Crystal  Symmetry  Case  Functional  Remark  Result
MoWS4  P-6m2  +0.5% biaxial strain in the (0001) plane  GFN1-xTB (tight binding)  doubtful: it relaxed to a cell whose proportions differ from the given one's by over 8%  E(ε) − E(0) 0.570 meV atom⁻¹; average in-plane stress (tensile positive) 1.046 GPa
AlGa2In3N6  P3m1, trigonal  +3% strain along the [11-20] axis, no transverse cell relaxation  GFN1-xTB (tight binding)  -  E(ε) − E(0) 5.236 meV atom⁻¹; uniaxial stress σ (positive in tension) 3.775 GPa
Co4FeNi  P3m1, trigonal  under biaxial strain of +1% in the (0001) plane, other dimensions fixed  SevenNet-0 (machine-learned potential)  -  E(ε) − E(0) 1.982 meV atom⁻¹; average in-plane stress (tensile positive) 2.960 GPa
GaInPSb  Cm, monoclinic  -2.4% [001] uniaxial strain  PBEsol  -  E(ε) − E(0) 2.739 meV atom⁻¹; uniaxial stress σ (positive in tension) -1.307 GPa
CIn2KSb  P4mm, tetragonal  (001) biaxial strain, ε = +3%  PBE  doubtful  E(ε) − E(0) 11.84 meV atom⁻¹
InN2Sc  R-3m, rhombohedral  (0001) biaxial strain, ε = +2%  PBE  -  E(ε) − E(0) 11.65 meV atom⁻¹; average in-plane stress (tensile positive) 7.638 GPa
In5PAs4  I-4m2  +3% uniaxial strain along [110], other dimensions held  GFN1-xTB (tight binding)  -  E(ε) − E(0) 5.253 meV atom⁻¹; uniaxial stress σ (positive in tension) 1.993 GPa
C3GeSi4  P-43m, cubic  (001) biaxial strain, ε = +1%  CHGNet 0.3.0 (machine-learned potential)  -  E(ε) − E(0) 1.142 meV atom⁻¹; average in-plane stress (tensile positive) 1.511 GPa